Compound & Symmetry & System & Functional & Remark & Result \\
\hline
TiMo2Ga2 & P4/mbm & - & r2SCAN-L & - & density of electronic states g(E) within roughly 0.2 eV on either side of the Fermi level 0.382 states/eV per atom \\
ordered InSe0.5S0.5 & P6_3mc, #186 & isolated sheet, 4-layer slab & LDA & - & electron affinity (EA) 4.96 eV \\
Ti2Al3 & - & thin (100)-oriented layer, approx. thickness: 8 Å, orientation: {110} (parent cubic basis), substitution: Ge for outermost Al & HISS & - & density of electronic states g(E) within roughly 0.2 eV on either side of the Fermi level 0.436 states/eV per atom \\
HfAuN & R-3m, #166 & (10-11) surface, 12.1 Å thick film & HSE06 & doubtful: the cells may differ in a second way, such as a distortion that only some of them made, so their differences needn't come from the stated change & calculated Eg (direct) 0.663 eV \\
VRh2 & Pnma, #62 & - & r2SCAN+SOC & doubtful: it includes the strain energy of another functional's geometry & enthalpy of formation -0.42 eV per atom \\
Ag2In3Sn3 & C222, #21 & - & r2SCAN+SOC & - & enthalpy of formation 0.14 eV per atom \\
Ta5Al3 & Fmmm, #69 & Hf_Ta (14-fold site), 1 in every 20 substituted & HSE06 & - & substitutional energy 0.39 eV \\
Y4InSe3 & I4/mmm, #139 & (100) surface, 14.5 Å thick film & HSE06 & doubtful: it includes the strain energy of another functional's geometry & γ_surf 0.60 J m⁻² \\